First-principles data

Q: What does r²SCAN + a Boltzmann size-effect model give for CrB-type TaB (averaged over orientations, single crystal with fully diffuse surfaces) (remark: not checked against measurements; its bulk resistivity comes from a calculation that missed its lab check)?
A: The electrical resistivity as a 5 nm thin film at 295 K is 22.9 uOhm cm, the electrical resistivity as a 10 nm thin film at 295 K is 16.4 uOhm cm, the electrical resistivity as a 20 nm thin film at 295 K is 12.8 uOhm cm and the electrical resistivity as a 50 nm thin film at 295 K is 10.5 uOhm cm.

Q: What does r²SCAN + a Boltzmann size-effect model give for YPd<sub>2</sub>Si<sub>2</sub> (I4/mmm, tetragonal) ((111) top surface, current along [1-10], single crystal with fully diffuse surfaces) (remark: not checked against measurements; its bulk resistivity comes from a calculation that missed its lab check)?
A: The electrical resistivity as a 5 nm thin film at 295 K is 32.3 uOhm cm, the electrical resistivity as a 10 nm thin film at 295 K is 26.6 uOhm cm and the electrical resistivity as a 20 nm thin film at 295 K is 23.5 uOhm cm.

Task: estimate the r²SCAN + a Boltzmann size-effect model result for YIr<sub>2</sub>Si<sub>2</sub> (I4/mmm, tetragonal) ((111) top surface, current along [1-10], single crystal with fully diffuse surfaces) (remark: not checked against measurements; its bulk resistivity comes from a calculation that missed its lab check).
Answer: electrical resistivity as a 5 nm thin film at 295 K 42.7 uOhm cm, electrical resistivity as a 10 nm thin film at 295 K 33.8 uOhm cm and electrical resistivity as a 20 nm thin film at 295 K 29.1 uOhm cm

Q: What does r²SCAN + a Boltzmann size-effect model give for Pb (Fm-3m) ((111) top surface, current in that plane and perpendicular to [10-1], single crystal with fully diffuse surfaces) (remark: the phonons aren't converged; the lattice has imaginary phonons at 295 K in one or more functionals)?
A: The electrical resistivity as a 5 nm thin film at 295 K is 26.5 uOhm cm, the electrical resistivity as a 10 nm thin film at 295 K is 21.9 uOhm cm and the electrical resistivity as a 20 nm thin film at 295 K is 19.7 uOhm cm.

Q: What does r²SCAN + a Boltzmann size-effect model give for L12 ZrRh<sub>3</sub> (Pm-3m, cubic) ((110) top surface, current in that plane and perpendicular to [001], single crystal with fully diffuse surfaces) (remark: not checked against measurements; its bulk resistivity comes from a calculation that missed its lab check)?
A: The electrical resistivity as a 5 nm thin film at 295 K is 20.2 uOhm cm, the electrical resistivity as a 10 nm thin film at 295 K is 16.1 uOhm cm and the electrical resistivity as a 20 nm thin film at 295 K is 13.8 uOhm cm.

Q: What does r²SCAN + a Boltzmann size-effect model give for γ-TiCu (P4/nmm, tetragonal) ((100) top surface, current in that plane and perpendicular to [010], single crystal with fully diffuse surfaces) (remark: not checked against measurements; its bulk resistivity comes from a calculation that missed its lab check)?
A: The electrical resistivity as a 5 nm thin film at 295 K is 41.0 uOhm cm, the electrical resistivity as a 10 nm thin film at 295 K is 33.6 uOhm cm and the electrical resistivity as a 20 nm thin film at 295 K is 29.7 uOhm cm.

Task: estimate the r²SCAN + a Boltzmann size-effect model result for W ((001) top surface, current in that plane and perpendicular to [100], single crystal with fully diffuse surfaces).
Answer: electrical resistivity as a 5 nm thin film at 295 K 15.5 uOhm cm, electrical resistivity as a 10 nm thin film at 295 K 10.7 uOhm cm and electrical resistivity as a 20 nm thin film at 295 K 7.85 uOhm cm

Task: estimate the r²SCAN + a Boltzmann size-effect model result for L12 YIn<sub>3</sub> ((001) top surface, current along [100], single crystal with fully diffuse surfaces) (remark: not checked against measurements; its bulk resistivity comes from a calculation that missed its lab check).
Answer: electrical resistivity as a 5 nm thin film at 295 K 24.0 uOhm cm, electrical resistivity as a 10 nm thin film at 295 K 19.0 uOhm cm and electrical resistivity as a 20 nm thin film at 295 K 16.1 uOhm cm

Task: estimate the PBEsol + a Boltzmann size-effect model result for NbAu<sub>2</sub> (P6/mmm, hexagonal) ((11-20) top surface, current along [0001], single crystal with fully diffuse surfaces) (remark: not checked against measurements; its bulk resistivity comes from a calculation that missed its lab check; the phonons aren't converged; the lattice has imaginary phonons at 295 K in one or more functionals).
Answer: electrical resistivity as a 5 nm thin film at 295 K 12.4 uOhm cm, electrical resistivity as a 10 nm thin film at 295 K 11.2 uOhm cm and electrical resistivity as a 20 nm thin film at 295 K 10.4 uOhm cm

Q: What does RPBE + a Boltzmann size-effect model give for ZrNi<sub>2</sub>Al<sub>5</sub> (I4/mmm, tetragonal) (averaged over orientations, single crystal with fully diffuse surfaces) (remark: not checked against measurements; its bulk resistivity comes from a calculation that missed its lab check)?
A: The electrical resistivity as a 5 nm thin film at 295 K is 39.4 uOhm cm, the electrical resistivity as a 10 nm thin film at 295 K is 29.1 uOhm cm, the electrical resistivity as a 20 nm thin film at 295 K is 23.4 uOhm cm and the electrical resistivity as a 50 nm thin film at 295 K is 19.9 uOhm cm.

Task: estimate the PBEsol + a Boltzmann size-effect model result for hexagonal close-packed Re ((10-11) top surface, current along [-12-10], single crystal with fully diffuse surfaces) (remark: the lattice has imaginary phonons at 295 K in one or more functionals).
Answer: electrical resistivity as a 5 nm thin film at 295 K 21.2 uOhm cm, electrical resistivity as a 10 nm thin film at 295 K 17.6 uOhm cm and electrical resistivity as a 20 nm thin film at 295 K 15.7 uOhm cm

Task: estimate the r²SCAN + a Boltzmann size-effect model result for CrB-type VB (Cmcm, orthorhombic) ((100) top surface, current in that plane and perpendicular to [001], single crystal with fully diffuse surfaces) (remark: not checked against measurements; its bulk resistivity comes from a calculation that missed its lab check).
Answer: electrical resistivity as a 5 nm thin film at 295 K 17.9 uOhm cm, electrical resistivity as a 10 nm thin film at 295 K 13.4 uOhm cm and electrical resistivity as a 20 nm thin film at 295 K 11.0 uOhm cm

Task: estimate the r²SCAN + a Boltzmann size-effect model result for Pt<sub>2</sub>CuIn (P4/mmm, tetragonal) ((101) top surface, current in that plane and perpendicular to [010], single crystal with fully diffuse surfaces) (remark: not checked against measurements; its bulk resistivity comes from a calculation that missed its lab check).
Answer: electrical resistivity as a 5 nm thin film at 295 K 23.7 uOhm cm, electrical resistivity as a 10 nm thin film at 295 K 15.8 uOhm cm and electrical resistivity as a 20 nm thin film at 295 K 11.5 uOhm cm

Q: What does r²SCAN + a Boltzmann size-effect model give for LiAg<sub>2</sub>Al (Fm-3m, cubic) ((001) top surface, current along [110], single crystal with fully diffuse surfaces) (remark: not checked against measurements; its bulk resistivity comes from a calculation that missed its lab check)?
A: The electrical resistivity as a 5 nm thin film at 295 K is 12.9 uOhm cm, the electrical resistivity as a 10 nm thin film at 295 K is 9.13 uOhm cm and the electrical resistivity as a 20 nm thin film at 295 K is 6.98 uOhm cm.

Q: What does r²SCAN + a Boltzmann size-effect model give for η2-CuAl (C2/m, monoclinic) ((101) top surface, current along [010], single crystal with fully diffuse surfaces) (remark: not checked against measurements; its bulk resistivity comes from a calculation that missed its lab check)?
A: The electrical resistivity as a 5 nm thin film at 295 K is 12.2 uOhm cm, the electrical resistivity as a 10 nm thin film at 295 K is 8.62 uOhm cm and the electrical resistivity as a 20 nm thin film at 295 K is 6.46 uOhm cm.

Q: What does r²SCAN + a Boltzmann size-effect model give for Al<sub>3</sub>Ir (P6<sub>3</sub>/mmc, hexagonal) ((10-11) top surface, current along [-12-10], single crystal with fully diffuse surfaces) (remark: not checked against measurements; its bulk resistivity comes from a calculation that missed its lab check; the lattice has imaginary phonons at 295 K in one or more functionals)?
A: The electrical resistivity as a 5 nm thin film at 295 K is 65.7 uOhm cm, the electrical resistivity as a 10 nm thin film at 295 K is 47.1 uOhm cm and the electrical resistivity as a 20 nm thin film at 295 K is 36.1 uOhm cm.

Task: estimate the r²SCAN + a Boltzmann size-effect model result for ZrIr (Cmcm, orthorhombic) ((001) top surface, current along [100], single crystal with fully diffuse surfaces) (remark: not checked against measurements; its bulk resistivity comes from a calculation that missed its lab check).
Answer: electrical resistivity as a 5 nm thin film at 295 K 11.8 uOhm cm, electrical resistivity as a 10 nm thin film at 295 K 9.84 uOhm cm and electrical resistivity as a 20 nm thin film at 295 K 8.64 uOhm cm

Q: What does r²SCAN + a Boltzmann size-effect model give for alpha-LiBi (averaged over orientations, single crystal with fully diffuse surfaces) (remark: not checked against measurements; its bulk resistivity comes from a calculation that missed its lab check)?
A: The electrical resistivity as a 5 nm thin film at 295 K is 26.1 uOhm cm, the electrical resistivity as a 10 nm thin film at 295 K is 19.9 uOhm cm, the electrical resistivity as a 20 nm thin film at 295 K is 16.7 uOhm cm and the electrical resistivity as a 50 nm thin film at 295 K is 15.0 uOhm cm.

Q: What does r²SCAN + a Boltzmann size-effect model give for Al<sub>4</sub>Ca (I4/mmm, tetragonal) ((101) top surface, current in that plane and perpendicular to [010], single crystal with fully diffuse surfaces) (remark: not checked against measurements; its bulk resistivity comes from a calculation that missed its lab check)?
A: The electrical resistivity as a 5 nm thin film at 295 K is 84.3 uOhm cm, the electrical resistivity as a 10 nm thin film at 295 K is 64.9 uOhm cm and the electrical resistivity as a 20 nm thin film at 295 K is 54.4 uOhm cm.

Q: What does r²SCAN + a Boltzmann size-effect model give for Ni<sub>3</sub>Sn (Pmmn, orthorhombic) ((101) top surface, current in that plane and perpendicular to [010], single crystal with fully diffuse surfaces, with the a axis shorter than b) (remark: not checked against measurements; its bulk resistivity comes from a calculation that missed its lab check)?
A: The electrical resistivity as a 5 nm thin film at 295 K is 17.8 uOhm cm, the electrical resistivity as a 10 nm thin film at 295 K is 12.7 uOhm cm and the electrical resistivity as a 20 nm thin film at 295 K is 9.91 uOhm cm.

Task: estimate the r²SCAN + spin-orbit coupling + a Boltzmann size-effect model result for ScRu2 (P63/mmc) (averaged over orientations, single crystal with fully diffuse surfaces) (remark: not checked against measurements; its bulk resistivity comes from a calculation that missed its lab check).
Answer: electrical resistivity as a 5 nm thin film at 295 K 86.0 uOhm cm, electrical resistivity as a 10 nm thin film at 295 K 79.6 uOhm cm, electrical resistivity as a 20 nm thin film at 295 K 76.6 uOhm cm and electrical resistivity as a 50 nm thin film at 295 K 74.9 uOhm cm

Q: What does r²SCAN + a Boltzmann size-effect model give for MgCu<sub>4</sub>In (F-43m, cubic) ((110) top surface, current in that plane and perpendicular to [1-10], single crystal with fully diffuse surfaces) (remark: not checked against measurements; its bulk resistivity comes from a calculation that missed its lab check)?
A: The electrical resistivity as a 5 nm thin film at 295 K is 20.2 uOhm cm, the electrical resistivity as a 10 nm thin film at 295 K is 14.4 uOhm cm and the electrical resistivity as a 20 nm thin film at 295 K is 11.4 uOhm cm.

Q: What does r²SCAN + a Boltzmann size-effect model give for ScNi<sub>2</sub>Si<sub>2</sub> (I4/mmm, tetragonal) ((100) top surface, current in that plane and perpendicular to [010], single crystal with fully diffuse surfaces) (remark: not checked against measurements; its bulk resistivity comes from a calculation that missed its lab check)?
A: The electrical resistivity as a 5 nm thin film at 295 K is 16.2 uOhm cm, the electrical resistivity as a 10 nm thin film at 295 K is 13.5 uOhm cm and the electrical resistivity as a 20 nm thin film at 295 K is 12.2 uOhm cm.

Q: What does r²SCAN + a Boltzmann size-effect model give for Ta<sub>2</sub>AlC MAX phase (P6<sub>3</sub>/mmc, hexagonal) ((10-11) top surface, current along [-12-10], single crystal with fully diffuse surfaces) (remark: not checked against measurements; its bulk resistivity comes from a calculation that missed its lab check)?
A: The electrical resistivity as a 5 nm thin film at 295 K is 17.9 uOhm cm, the electrical resistivity as a 10 nm thin film at 295 K is 14.2 uOhm cm and the electrical resistivity as a 20 nm thin film at 295 K is 12.0 uOhm cm.

Task: estimate the r²SCAN + a Boltzmann size-effect model result for alpha-ThSi2-type LaSi<sub>2</sub> ((100) top surface, current along [010], single crystal with fully diffuse surfaces) (remark: not checked against measurements; its bulk resistivity comes from a calculation that missed its lab check).
Answer: electrical resistivity as a 5 nm thin film at 295 K 34.7 uOhm cm, electrical resistivity as a 10 nm thin film at 295 K 28.3 uOhm cm and electrical resistivity as a 20 nm thin film at 295 K 25.1 uOhm cm

Task: estimate the r²SCAN + a Boltzmann size-effect model result for fluorite-type PtGa2 (Fm-3m) ((111) top surface, current along [10-1], single crystal with fully diffuse surfaces) (remark: not checked against measurements; its bulk resistivity comes from a calculation that missed its lab check).
Answer: electrical resistivity as a 5 nm thin film at 295 K 19.3 uOhm cm, electrical resistivity as a 10 nm thin film at 295 K 14.8 uOhm cm and electrical resistivity as a 20 nm thin film at 295 K 12.6 uOhm cm

Task: estimate the r²SCAN + a Boltzmann size-effect model result for Ga (Cmcm, orthorhombic) ((010) top surface, current in that plane and perpendicular to [100], single crystal with fully diffuse surfaces) (remark: the lattice has imaginary phonons at 295 K in one or more functionals).
Answer: electrical resistivity as a 5 nm thin film at 295 K 14.6 uOhm cm, electrical resistivity as a 10 nm thin film at 295 K 11.2 uOhm cm and electrical resistivity as a 20 nm thin film at 295 K 9.36 uOhm cm

Task: estimate the r²SCAN + a Boltzmann size-effect model result for Ag<sub>2</sub>ScAl (Fm-3m, cubic) (averaged over orientations, single crystal with fully diffuse surfaces) (remark: not checked against measurements; its bulk resistivity comes from a calculation that missed its lab check).
Answer: electrical resistivity as a 5 nm thin film at 295 K 31.8 uOhm cm, electrical resistivity as a 10 nm thin film at 295 K 24.5 uOhm cm, electrical resistivity as a 20 nm thin film at 295 K 20.7 uOhm cm and electrical resistivity as a 50 nm thin film at 295 K 18.5 uOhm cm

Q: What does PBEsol + a Boltzmann size-effect model give for Rh<sub>2</sub>Si (Pnma, orthorhombic) (averaged over orientations, single crystal with fully diffuse surfaces) (remark: not checked against measurements; its bulk resistivity comes from a calculation that missed its lab check)?
A: The electrical resistivity as a 5 nm thin film at 295 K is 59.7 uOhm cm, the electrical resistivity as a 10 nm thin film at 295 K is 52.6 uOhm cm, the electrical resistivity as a 20 nm thin film at 295 K is 49.1 uOhm cm and the electrical resistivity as a 50 nm thin film at 295 K is 47.1 uOhm cm.

Q: What does r²SCAN + a Boltzmann size-effect model give for Au<sub>3</sub>In (Pmmn, orthorhombic) ((101) top surface, current along [010], single crystal with fully diffuse surfaces, with the a axis shorter than b) (remark: not checked against measurements; its bulk resistivity comes from a calculation that missed its lab check)?
A: The electrical resistivity as a 5 nm thin film at 295 K is 21.9 uOhm cm, the electrical resistivity as a 10 nm thin film at 295 K is 17.0 uOhm cm and the electrical resistivity as a 20 nm thin film at 295 K is 14.4 uOhm cm.

Q: What does r²SCAN + a Boltzmann size-effect model give for YAu<sub>2</sub> (I4/mmm, tetragonal) ((101) top surface, current along [010], single crystal with fully diffuse surfaces) (remark: not checked against measurements; its bulk resistivity comes from a calculation that missed its lab check)?
A: The electrical resistivity as a 5 nm thin film at 295 K is 26.6 uOhm cm, the electrical resistivity as a 10 nm thin film at 295 K is 19.5 uOhm cm and the electrical resistivity as a 20 nm thin film at 295 K is 15.7 uOhm cm.

Task: estimate the r²SCAN + a Boltzmann size-effect model result for RuSb (Pnma, orthorhombic) (averaged over orientations, single crystal with fully diffuse surfaces) (remark: not checked against measurements; its bulk resistivity comes from a calculation that missed its lab check).
Answer: electrical resistivity as a 5 nm thin film at 295 K 81.6 uOhm cm, electrical resistivity as a 10 nm thin film at 295 K 74.4 uOhm cm, electrical resistivity as a 20 nm thin film at 295 K 70.9 uOhm cm and electrical resistivity as a 50 nm thin film at 295 K 69.0 uOhm cm